beta-Sn, (001) face, 6.3 Å thick; r2SCAN+rVV10 (remark: doubtful: it includes the strain energy of another functional's geometry); surface formation energy 0.52 J/m² [expt.: Sn (I41/amd): mean surface energy = 0.685 J/m² (solid-vapour, at the melting point)]